First-principles data

At the GGA-PBEsol level, monoclinic tantalum nickel silicide Ta3NiSi4 (space group Pm) (-4.5% biaxial strain in the (001) plane) shows a strain energy per atom of 42.37 meV atom⁻¹ and a direction-averaged in-plane stress σ_ip (positive for tension) of -11.14 GPa.
At the PET-OMat-S+D3(BJ) (machine-learned potential) level, orthorhombic ordered Hf0.75Zr0.25O2 (space group Pmm2) (-1.5% biaxial strain in the (010) plane) shows a strain energy per atom of 4.779 meV atom⁻¹ and a direction-averaged in-plane stress σ_ip (positive for tension) of -4.715 GPa.
According to rigid-ion Morse (force field), orthorhombic TiGeO4 (space group Cmmm) (+2% biaxial strain in the (100) plane) has a strain energy per atom of 12.62 meV atom⁻¹ and a direction-averaged in-plane stress σ_ip (positive for tension) of 9.808 GPa.
At the GGA-PBE level, Ga2PAs (space group Pm) (+2.4% biaxial strain in the (010) plane, other dimensions held) shows a strain energy per atom of 13.20 meV atom⁻¹ and a direction-averaged in-plane stress σ_ip (positive for tension) of 3.713 GPa.
According to GGA-PBEsol, monoclinic hafnium titanium vanadium oxide Hf2TiVO8 (space group Pm) (+2.25% biaxial strain in the (010) plane) (remark: doubtful) has a strain energy per atom of 11.92 meV atom⁻¹.
At the r2SCAN+rVV10 level, tetragonal ordered In0.5Al0.5P (space group P-4m2) (-0.5% uniaxial strain along [001]) shows a strain energy per atom of 0.112 meV atom⁻¹ and a uniaxial normal stress (compression negative) of -0.356 GPa.
According to PET-OMat-S+D3(BJ) (machine-learned potential), Sc2InAlN4 (space group R-3m) (-1.2% biaxial strain in the (0001) plane) has a strain energy per atom of 4.686 meV atom⁻¹ and a direction-averaged in-plane stress σ_ip (positive for tension) of -5.962 GPa.
At the Vashishta (force field) level, β-cristobalite SiO2 (space group Fd-3m) (+2.4% uniaxial strain along [111]) shows a strain energy per atom of 2.295 meV atom⁻¹ and a uniaxial normal stress (compression negative) of 1.755 GPa.
At the PET-MAD-S 1.6 (machine-learned potential) level, monoclinic TiNbGe2Si2 (space group C2) (-0.8% biaxial strain in the (100) plane) shows a strain energy per atom of 2.132 meV atom⁻¹ and a direction-averaged in-plane stress σ_ip (positive for tension) of -2.825 GPa.
At the PBE+D4 level, Ba2H3NO6 (space group P-62m) (+2% uniaxial strain along [0001], other dimensions held) shows a strain energy per atom of 1.506 meV atom⁻¹ and a uniaxial normal stress (compression negative) of 1.727 GPa.
According to SCAN, CuAu-ordered In0.5Ga0.5Sb (+2% uniaxial strain along [110]) has a strain energy per atom of 1.594 meV atom⁻¹ and a uniaxial normal stress (compression negative) of 0.893 GPa.
According to GGA-PBEsol, monoclinic ordered Ba0.5Sr0.5TiO3 (space group Cm) (+2% biaxial strain in the (001) plane, other dimensions held) has a strain energy per atom of 8.003 meV atom⁻¹ and a direction-averaged in-plane stress σ_ip (positive for tension) of 4.818 GPa.